Simulation summary

r²SCAN+rVV10 shifted to the HSE06 gap predicts that C9H12CuN2O7 (space group P-1) has a direct absorption edge (α = 1 μm⁻¹) of 4.23 eV, a calculated onset energy in excess of the band gap Eg of 0.03 eV, a direct absorption edge (α = 10 μm⁻¹) of 5.69 eV, an absorption coefficient at 589 nm from direct transitions of 0.00 per μm and an ideal solar cell efficiency for a 0.5 μm thick absorber with direct absorption only of 0.0 %.
r²SCAN+U shifted to the HSE06 gap gives NiPtO3 (space group R-3) a direct absorption edge (α = 1 μm⁻¹) of 3.61 eV, a calculated onset energy in excess of the band gap Eg of 0.08 eV, a direct absorption edge (α = 10 μm⁻¹) of 3.80 eV, an absorption coefficient at 589 nm from direct transitions of 0.00 per μm and an ideal solar cell efficiency for a 0.5 μm thick absorber with direct absorption only of 0.8 %.
r²SCAN shifted to the HSE06 gap predicts that Ba2TiO3(TeO3) (space group R3) has a direct absorption edge (α = 1 μm⁻¹) of 3.94 eV, a calculated onset energy in excess of the band gap Eg of 0.36 eV, a direct absorption edge (α = 10 μm⁻¹) of 4.15 eV, an absorption coefficient at 589 nm from direct transitions of 0.00 per μm and an ideal solar cell efficiency for a 0.5 μm thick absorber with direct absorption only of 0.0 %.
r²SCAN+rVV10 shifted to the HSE06 gap predicts that NaCa2Br5 (space group Cmcm) has a direct absorption edge (α = 1 μm⁻¹) of 5.86 eV, a calculated onset energy in excess of the band gap Eg of 0.33 eV, a direct absorption edge (α = 10 μm⁻¹) of 6.27 eV, an absorption coefficient at 589 nm from direct transitions of 0.00 per μm and an ideal solar cell efficiency for a 0.5 μm thick absorber with direct absorption only of 0.0 %.